AuRb4Cl3 in Pm-3m; PBEsol; energy of formation: -1.48 eV per atom
InKS in P21/m, (001) biaxial strain, ε∥ = +3%, ε⊥ = 0; r²SCAN; mean distance to the nearest neighbour: 2.849 Å; shortest distance from In to its first shell of neighbours: 2.641 Å; longest distance from In to its first shell of neighbours: 2.925 Å
InNaRb2Cl4 in P2/m, constrained to the Rb2NaInBr4 lattice; LDA; calculated band gap: 3.07 eV
CaZn2P2 in P-3m1, +3% uniaxial strain along [11-20]; DD-PBE0; calculated smallest direct gap: 1.390 eV
α-magnesium sesquicarbide, +6.75% shear, axes [001] and [010]; PBEsol (remark: without LO-TO splitting); top optical phonon: 1745 cm⁻¹
Al2GaTi in I4/mmm; PET-OMat-S (machine-learned potential); elastic constant C44: 73.64 GPa; Poisson's ratio (Hill average): 0.208; longitudinal speed of sound in a polycrystal: 6.562 km/s; transverse speed of sound in a polycrystal: 3.983 km/s; elastic Debye temperature: 520.9 K
AuAg2Pd6Mg3 in C2/m; r²SCAN; lowest optical phonon at the zone centre (negative if imaginary): 50.86 cm⁻¹
Al3CuNiIr in P4mm; vdW-DF2; lowest optical phonon at the zone centre (negative if imaginary): 84.69 cm⁻¹
MgAgAs-type PtTiGe, under uniaxial strain of +2% in the [001] direction; PBEsol; lowest optical phonon at the zone centre (negative if imaginary): 194.4 cm⁻¹
KRbSeS in P3m1; SCAN; mean electron mass: 0.39 electron masses
AlCuCOCl4 in P-1, under uniaxial strain of +1% in the [100] direction; r2SCAN+D3(BJ); longest distance from Cu to its first shell of neighbours: 1.802 Å; mean transverse strain: -0.188 %
RhLiCs2Br6 in P-3m1; DD-r2SCANH+SOC; calculated band gap: 4.47 eV